DFT results

[transition-state theory on rev-vdW-DF2//r2SCAN+rVV10] bare Ru(0001), reaction Ru(tmm)(CO)3 → C7H5O3Ru* + H* (by C-H scission; Ru(tmm)(CO)3 = tricarbonyl(trimethylenemethane)ruthenium) at a full inhibitor layer of (dimethylamino)dimethyl(octyl)silane (bound by SiMe2(nOct)(NMe2) → SiC12H28N* + ½ H2; 1.9 per nm²), 1.57 nm² cell, gas at 10 Pa (remark: not checked against measurements; an unconfirmed saddle; assumes that the H is carried off; no path to this product was searched; with estimated vibrations): log10 of the site-normalized net reaction rate in s⁻¹ at 150 °C, with competing channels neglected = -2.3, log10 of the site-normalized net reaction rate in s⁻¹ at 250 °C, with competing channels neglected = -2.1, log10 of the site-normalized net reaction rate in s⁻¹ at 350 °C, with competing channels neglected = -1.9
[transition-state theory on HSE06-D3(BJ)//r2SCAN+rVV10] amorphous Al2O3 with 7.2 × 10¹⁴ F atoms/cm², reaction HfCl4 → HfCl3* + Cl* at a full inhibitor layer of aniline (bound by aniline → aniline*; 0.9 per nm²), 1.11 nm² slab cell, gas phase at 10 Pa (remark: not checked against measurements; in the adsorbed product the ligand only bridges to the surface; one patch of a glass that a learned potential made; the product can fall back, so it assumes a further step that takes 1 s; the slab has a lower form; with estimated vibrations): log10 of the site-normalized net reaction rate in s⁻¹ at 150 °C, with competing channels neglected = -0.7, log10 of the site-normalized net reaction rate in s⁻¹ at 250 °C, with competing channels neglected = -1.2, log10 of the site-normalized net reaction rate in s⁻¹ at 350 °C, with competing channels neglected = -3.1
[transition-state theory on optB88-vdW//r2SCAN+rVV10] amorphous HfO2 surface bearing 6.7 OH groups per nm², reaction [C6H6N]* + LaCp3 → C5H5* + [C6H6N]La(C5H5)2 (LaCp3 = tris(cyclopentadienyl)lanthanum) at a full inhibitor layer of aniline (bound by aniline + OH* → C6H6N* + H2O; 4.2 per nm²), 1.19 nm² slab cell, gas phase at 10 Pa (remark: not checked against measurements; from a constrained structure, not a true saddle; one patch of a glass that a learned potential made; the constraint may raise the top; with estimated vibrations): log10 of the site-normalized net reaction rate in s⁻¹ at 150 °C, with competing channels neglected = -16.9, log10 of the site-normalized net reaction rate in s⁻¹ at 250 °C, with competing channels neglected = -13.6, log10 of the site-normalized net reaction rate in s⁻¹ at 350 °C, with competing channels neglected = -11.6
[transition-state theory on HSE06-D3(BJ)//r2SCAN+rVV10] hydroxylated wurtzite ZnO(0001), with 5.6 bridging OH per nm², reaction [C6H6N]* + Hf(NMe2)4 → NMe2* + [C6H6N]Hf(NMe2)3 (Hf(NMe2)4 = tetrakis(dimethylamido)hafnium) at a full inhibitor layer of aniline (bound by aniline + OH* → C6H6N* + H2O; 4.9 per nm²), less one molecule per cell,, 1.44 nm² cell, gas at 10 Pa (remark: not checked against measurements; a higher saddle may lie on the way; a surface atom is drawn up, over an unknown barrier; in the adsorbed product the ligand only bridges to the surface; no saddle was found; other bonds change too; the polar slab has an unscreened field; the products lie above the transition state; with estimated vibrations): log10 of the site-normalized net reaction rate in s⁻¹ at 150 °C, with competing channels neglected = -35.5, log10 of the site-normalized net reaction rate in s⁻¹ at 250 °C, with competing channels neglected = -28.2, log10 of the site-normalized net reaction rate in s⁻¹ at 350 °C, with competing channels neglected = -23.3
[transition-state theory on rev-vdW-DF2//r2SCAN+rVV10] amorphous SiO2 surface bearing 4.1 OH groups per nm², reaction [C6H5O]* + MoO2Cl2 → Cl* + [C6H5O]MoO2Cl at a full inhibitor layer of phenol (bound by phenol + OH* → C6H5O* + H2O; 4.1 per nm²), 1.45 nm² slab cell, gas phase at 10 Pa (remark: not checked against measurements; one patch of a glass that a learned potential made; the slab has a lower form; with estimated vibrations): log10 of the site-normalized net reaction rate in s⁻¹ at 250 °C, with competing channels neglected = -18.5, log10 of the site-normalized net reaction rate in s⁻¹ at 400 °C, with competing channels neglected = -14.4, log10 of the site-normalized net reaction rate in s⁻¹ at 550 °C, with competing channels neglected = -11.8
[transition-state theory on r2SCAN+rVV10] bare Cu(100), reaction [C4H9S]* + MoCl5 → Cl* + [C4H9S]MoCl4 at a full inhibitor layer of butanethiol (bound by BuSH → C4H9S* + ½ H2; 5.9 per nm²), less one molecule per cell,, 1.01 nm² cell, gas at 10 Pa (remark: not checked against measurements; from a constrained structure, not a true saddle; the adsorbed precursor is ionized, so this holds only at about one per cell; the reference layer relaxed to a lower form; the top may be a constrained point on the way into the layer; with estimated vibrations): log10 of the site-normalized net reaction rate in s⁻¹ at 250 °C, with competing channels neglected = -4.4, log10 of the site-normalized net reaction rate in s⁻¹ at 400 °C, with competing channels neglected = 0.8, log10 of the site-normalized net reaction rate in s⁻¹ at 550 °C, with competing channels neglected = 3.7
[transition-state theory on r2SCAN+rVV10] bare Ir(111), reaction HfCl4 → HfCl3* + Cl* at a full inhibitor layer of aniline (bound by aniline → aniline*; 1.3 per nm²), 1.59 nm² cell, gas at 10 Pa (remark: not checked against measurements; the product can fall back, so it assumes a further step that takes 1 s; with estimated vibrations): log10 of the site-normalized net reaction rate in s⁻¹ at 150 °C, with competing channels neglected = -1.0, log10 of the site-normalized net reaction rate in s⁻¹ at 250 °C, with competing channels neglected = -0.6, log10 of the site-normalized net reaction rate in s⁻¹ at 350 °C, with competing channels neglected = -0.4
[transition-state theory on optB88-vdW//r2SCAN+rVV10] amorphous RuO2 film on Ru(0001) bearing 3.8 OH/nm² (model of the native oxide on Ru), reaction [C6H6N]* + MoCl5 → Cl* + [C6H6N]MoCl4 at a full inhibitor layer of aniline (bound by aniline + OH* → C6H6N* + H2O; 3.8 per nm²), 1.57 nm² slab cell, gas phase at 10 Pa (remark: not checked against measurements; a structure isn't fully relaxed; from a constrained structure, not a true saddle; its electronic state is in doubt; one patch of a glass that a learned potential made; the adsorbed precursor is ionized, so this holds only at about one per cell; with estimated vibrations): log10 of the site-normalized net reaction rate in s⁻¹ at 250 °C, with competing channels neglected = -3.3, log10 of the site-normalized net reaction rate in s⁻¹ at 400 °C, with competing channels neglected = -3.0, log10 of the site-normalized net reaction rate in s⁻¹ at 550 °C, with competing channels neglected = -2.8
[transition-state theory on optB88-vdW//r2SCAN+rVV10] pristine W(110), reaction [C6H5O3P]H* + Hf(NMe2)4 → [C6H5O3P]Hf(NMe2)3* + HNMe2 (Hf(NMe2)4 = tetrakis(dimethylamido)hafnium) at a full inhibitor layer of phenylphosphonic acid (bound by PhPO3H2 → PC6H6O3* + ½ H2; 2.0 per nm²), 1.48 nm² slab cell, gas phase at 10 Pa (remark: not checked against measurements; an upper limit; other bonds change too; with estimated vibrations): log10 of the site-normalized net reaction rate in s⁻¹ at 150 °C, with competing channels neglected = 4.1, log10 of the site-normalized net reaction rate in s⁻¹ at 250 °C, with competing channels neglected = 4.1, log10 of the site-normalized net reaction rate in s⁻¹ at 350 °C, with competing channels neglected = 4.0
[transition-state theory on optB88-vdW//r2SCAN+rVV10] bare CoSi2(111), ending in a Si-Co-Si trilayer, reaction HfCl4 → HfCl3* + Cl* at a full inhibitor layer of aniline (bound by aniline → C6H6N* + H*; 3.6 per nm²), 1.10 nm² cell, gas at 10 Pa (remark: not checked against measurements; from a constrained structure, not a true saddle; the product can fall back, so it assumes a further step that takes 1 s; the top may be a constrained point on the way into the layer; with estimated vibrations): log10 of the site-normalized net reaction rate in s⁻¹ at 150 °C, with competing channels neglected = -14.0, log10 of the site-normalized net reaction rate in s⁻¹ at 250 °C, with competing channels neglected = -13.8, log10 of the site-normalized net reaction rate in s⁻¹ at 350 °C, with competing channels neglected = -13.7
[transition-state theory on optB88-vdW//r2SCAN+rVV10] clean TiC (100) facet, reaction Hf(NMe2)4 → C8H23HfN4* + H* (by C-H scission; Hf(NMe2)4 = tetrakis(dimethylamido)hafnium), 1.21 nm² slab cell, gas phase at 10 Pa (remark: r2SCAN+rVV10 missed its lab check on sticking probabilities; the product can fall back, so it assumes a further step that takes 1 s): log10 of the site-normalized net reaction rate in s⁻¹ at 150 °C, with competing channels neglected = -6.8, log10 of the site-normalized net reaction rate in s⁻¹ at 250 °C, with competing channels neglected = -5.3, log10 of the site-normalized net reaction rate in s⁻¹ at 350 °C, with competing channels neglected = -4.6, log10 of the site-normalized net reaction rate in s⁻¹ at 450 °C, with competing channels neglected = -6.3
[transition-state theory on optB88-vdW//r2SCAN+rVV10] bare Mo(110), reaction C2F3O* + H2 → C2HF3O + H* at a full inhibitor layer of CF3COOH (bound by CF3COOH → C2OF3* + O* + ½ H2; 3.9 per nm²), 1.54 nm² cell, gas at 10 Pa (remark: r2SCAN+rVV10 missed its lab check on layers' densities and losses; a lower path may exist; the loss may only thin the layer): log10 of the site-normalized net reaction rate in s⁻¹ at 150 °C, with competing channels neglected = -7.2, log10 of the site-normalized net reaction rate in s⁻¹ at 250 °C, with competing channels neglected = -4.2, log10 of the site-normalized net reaction rate in s⁻¹ at 350 °C, with competing channels neglected = -2.3, log10 of the site-normalized net reaction rate in s⁻¹ at 450 °C, with competing channels neglected = -0.9
[transition-state theory on rev-vdW-DF2//r2SCAN+rVV10] amorphous Si3N4 with 4.3 F and 4.3 NH per nm², reaction F* + Hf(MeCp)2Me(OMe) → OMe* + Hf(MeCp)2MeF (Hf(MeCp)2Me(OMe) = methoxo(methyl)bis(methylcyclopentadienyl)hafnium), 1.16 nm² cell, gas at 10 Pa (remark: this method missed its lab check on sticking probabilities; a higher saddle may lie on the way; its edge-sharing tetrahedra may be unusually reactive; one patch of a glass that a learned potential made; the slab has a lower form): log10 of the site-normalized net reaction rate in s⁻¹ at 150 °C, with competing channels neglected = -8.4, log10 of the site-normalized net reaction rate in s⁻¹ at 250 °C, with competing channels neglected = -7.7, log10 of the site-normalized net reaction rate in s⁻¹ at 350 °C, with competing channels neglected = -7.3, log10 of the site-normalized net reaction rate in s⁻¹ at 450 °C, with competing channels neglected = -6.9
[transition-state theory on ωB97M-V//r2SCAN+rVV10] OH-terminated hexagonal La2O3(0001) at a coverage of 10.0 OH nm⁻², reaction Ru(tmm)(CO)3 → RuC7H6O3* (in which the surface's O-H bond parts; Ru(tmm)(CO)3 = tricarbonyl(trimethylenemethane)ruthenium) at a full inhibitor layer of aniline (bound by aniline + OH* → C6H6N* + H2O; 3.3 per nm²), 1.20 nm² slab cell, gas phase at 10 Pa (remark: not checked against measurements; includes a rearrangement of the surface; other bonds change too; the inhibitors move aside, over an unknown barrier; the slab has a lower form; the surface has many forms, and lower ones may exist; with estimated vibrations): log10 of the site-normalized net reaction rate in s⁻¹ at 150 °C, with competing channels neglected = -16.3, log10 of the site-normalized net reaction rate in s⁻¹ at 250 °C, with competing channels neglected = -13.4, log10 of the site-normalized net reaction rate in s⁻¹ at 350 °C, with competing channels neglected = -11.7
[transition-state theory on r2SCAN+rVV10] clean TiN (100) facet, reaction [C6H6N]* + CCTBA → [C6H6N]Co2(CO)5(C6H10)* + CO (CCTBA = dicobalt hexacarbonyl tert-butylacetylene) at a full inhibitor layer of aniline (bound by aniline → C6H6N* + ½ H2; 4.5 per nm²), 1.78 nm² slab cell, gas phase at 10 Pa (remark: not checked against measurements; from a constrained structure, not a true saddle; the final products' energy is unknown; with estimated vibrations): log10 of the site-normalized net reaction rate in s⁻¹ at 150 °C, with competing channels neglected = -64.9, log10 of the site-normalized net reaction rate in s⁻¹ at 250 °C, with competing channels neglected = -52.9, log10 of the site-normalized net reaction rate in s⁻¹ at 350 °C, with competing channels neglected = -44.8
[transition-state theory on rev-vdW-DF2//r2SCAN+rVV10] amorphous MoO3 with 4.1 OH per nm² (a model of molybdenum's native oxide), reaction O-[C4H12NSi]* + HfCl4 → O-HfCl3* + [C4H12NSi]Cl at a full inhibitor layer of bis(dimethylamino)dimethylsilane (bound by SiMe2(NMe2)2 + H* → SiC4H12N* + C2H7N; 2.0 per nm²), 1.46 nm² cell, gas at 10 Pa (remark: not checked against measurements; an unconfirmed saddle; one patch of a glass that a learned potential made; with estimated vibrations): log10 of the site-normalized net reaction rate in s⁻¹ at 150 °C, with competing channels neglected = -2.9, log10 of the site-normalized net reaction rate in s⁻¹ at 250 °C, with competing channels neglected = -2.5, log10 of the site-normalized net reaction rate in s⁻¹ at 350 °C, with competing channels neglected = -2.2
[transition-state theory on rev-vdW-DF2//r2SCAN+rVV10] amorphous Ta2O5 surface bearing 4.7 OH groups per nm², reaction Ru(PhEt)(Et-chd) → RuC8H12* + C8H10* (and then C8H10 leaves to the gas; Ru(PhEt)(Et-chd) = (1-ethyl-1,4-cyclohexadiene)(ethylbenzene)ruthenium), 1.27 nm² slab cell, gas phase at 10 Pa (remark: this method missed its lab check on sticking probabilities; a lower path may exist; an upper limit; crowded by its periodic images; one patch of a glass that a learned potential made; the saddle may be that of another motion; the slab has a lower form): log10 of the site-normalized net reaction rate in s⁻¹ at 150 °C, with competing channels neglected = -7.5, log10 of the site-normalized net reaction rate in s⁻¹ at 250 °C, with competing channels neglected = -6.3, log10 of the site-normalized net reaction rate in s⁻¹ at 350 °C, with competing channels neglected = -5.4, log10 of the site-normalized net reaction rate in s⁻¹ at 450 °C, with competing channels neglected = -4.8
[transition-state theory on r2SCAN+rVV10] H–Si(110) (every top-layer Si singly H-terminated), reaction Si-H* + Hf(MeCp)2Me(OMe) → Si-Me* + HfH(MeCp)2(OMe) (Hf(MeCp)2Me(OMe) = methoxo(methyl)bis(methylcyclopentadienyl)hafnium), 1.25 nm² slab cell, gas phase at 10 Pa (remark: this method missed its lab check on sticking probabilities; with estimated vibrations): log10 of the site-normalized net reaction rate in s⁻¹ at 150 °C, with competing channels neglected = -20.7, log10 of the site-normalized net reaction rate in s⁻¹ at 250 °C, with competing channels neglected = -17.2, log10 of the site-normalized net reaction rate in s⁻¹ at 350 °C, with competing channels neglected = -14.8, log10 of the site-normalized net reaction rate in s⁻¹ at 450 °C, with competing channels neglected = -13.1
[transition-state theory on rev-vdW-DF2//r2SCAN+rVV10] hydroxylated rutile SnO2(110) surface, terminal OH density 4.7 nm⁻² and bridging OH density 4.7 nm⁻², reaction O-H* + HfCp(NMe2)3 → O-Hf(NMe2)3* + CpH (with further changes of bonds; HfCp(NMe2)3 = (cyclopentadienyl)tris(dimethylamido)hafnium), 1.29 nm² slab cell, gas phase at 10 Pa (remark: this method missed its lab check on sticking probabilities; a higher saddle may lie on the way; a lower path may exist; an electron probably moves on adsorption; other bonds change too; sensitive to the slab's thickness; with estimated vibrations): log10 of the site-normalized net reaction rate in s⁻¹ at 150 °C, with competing channels neglected = -8.4, log10 of the site-normalized net reaction rate in s⁻¹ at 250 °C, with competing channels neglected = -7.6, log10 of the site-normalized net reaction rate in s⁻¹ at 350 °C, with competing channels neglected = -7.1, log10 of the site-normalized net reaction rate in s⁻¹ at 450 °C, with competing channels neglected = -6.7
[transition-state theory on optB88-vdW//r2SCAN+rVV10] bare Pt(111), reaction Ru(tmm)(CO)3 → C7H5O3Ru* + H* (by C-H scission; Ru(tmm)(CO)3 = tricarbonyl(trimethylenemethane)ruthenium) at a full inhibitor layer of 3-hexyne (bound by hexyne → C6H9* + ½ H2; 3.0 per nm²), less one molecule per cell,, 1.67 nm² cell, gas at 10 Pa (remark: not checked against measurements; assumes that the H is carried off; with estimated vibrations): log10 of the site-normalized net reaction rate in s⁻¹ at 150 °C, with competing channels neglected = -5.9, log10 of the site-normalized net reaction rate in s⁻¹ at 250 °C, with competing channels neglected = -5.1, log10 of the site-normalized net reaction rate in s⁻¹ at 350 °C, with competing channels neglected = -4.6
[transition-state theory on optB88-vdW//r2SCAN+rVV10] AlN(0001), with NH2 on three in four of the top Al atoms and NH3 on the rest, carrying the product of N-H* + Ru(EtCp)(NC4H4) → N-Ru(EtCp)* + pyrrole, reaction Ru(EtCp)* + H2 → RuH* + EtCpH, 1.00 nm² slab cell, gas phase at 10 Pa (remark: not checked against measurements; a higher saddle may lie on the way; the polar slab has an unscreened field; the precursor's own reaction is doubtful; the product can fall back, so it assumes a further step that takes 1 s; with estimated vibrations): log10 of the site-normalized net reaction rate in s⁻¹ at 150 °C, with competing channels neglected = -24.2, log10 of the site-normalized net reaction rate in s⁻¹ at 250 °C, with competing channels neglected = -21.8, log10 of the site-normalized net reaction rate in s⁻¹ at 350 °C, with competing channels neglected = -18.0, log10 of the site-normalized net reaction rate in s⁻¹ at 450 °C, with competing channels neglected = -14.5
[transition-state theory on rev-vdW-DF2//r2SCAN+rVV10] clean NiAl (110) facet, reaction HfCl4 → HfCl3* + Cl* at a full inhibitor layer of butanethiol (bound by BuSH → C4H9S* + ½ H2; 6.5 per nm²), 0.92 nm² slab cell, gas phase at 10 Pa (remark: not checked against measurements; an inhibitor lifts off the surface, over an unknown barrier; from a constrained structure, not a true saddle; includes a rearrangement of the surface; its electronic state is in doubt; the final products' energy is unknown; the inhibitors move aside, over an unknown barrier; with estimated vibrations): log10 of the site-normalized net reaction rate in s⁻¹ at 150 °C, with competing channels neglected = -34.7, log10 of the site-normalized net reaction rate in s⁻¹ at 250 °C, with competing channels neglected = -28.1, log10 of the site-normalized net reaction rate in s⁻¹ at 350 °C, with competing channels neglected = -23.6
[transition-state theory on ωB97M-V//r2SCAN+rVV10] hydroxylated monoclinic ZrO2 (-111) surface with a bridging OH density of 4.5 nm⁻², reaction O-H* + Ru(EtCp)(NC4H4) → O-Ru(NC4H4)* + EtCpH (Ru(EtCp)(NC4H4) = (ethylcyclopentadienyl)(pyrrolyl)ruthenium), 1.33 nm² slab cell, gas phase at 10 Pa (remark: r2SCAN+rVV10 missed its lab check on sticking probabilities; a higher saddle may lie on the way; an upper limit): log10 of the site-normalized net reaction rate in s⁻¹ at 150 °C, with competing channels neglected = -17.1, log10 of the site-normalized net reaction rate in s⁻¹ at 250 °C, with competing channels neglected = -10.8, log10 of the site-normalized net reaction rate in s⁻¹ at 350 °C, with competing channels neglected = -7.9
[transition-state theory on rev-vdW-DF2//r2SCAN+rVV10] bare Rh(111), reaction Hf(NMe2)4 → Hf(NMe2)3* + NMe2* (Hf(NMe2)4 = tetrakis(dimethylamido)hafnium) at a full inhibitor layer of (dimethylamino)trimethylsilane (bound by SiMe3(NMe2) → SiC5H14N* + ½ H2; 2.0 per nm²), 0.99 nm² cell, gas at 10 Pa (remark: not checked against measurements; a surface atom is drawn up, over an unknown barrier; from a constrained structure, not a true saddle; its electronic state is in doubt; r2SCAN+rVV10's magnetism here may be an artefact; the final products' energy is unknown; with estimated vibrations): log10 of the site-normalized net reaction rate in s⁻¹ at 150 °C, with competing channels neglected = -44.0, log10 of the site-normalized net reaction rate in s⁻¹ at 250 °C, with competing channels neglected = -36.9, log10 of the site-normalized net reaction rate in s⁻¹ at 350 °C, with competing channels neglected = -32.1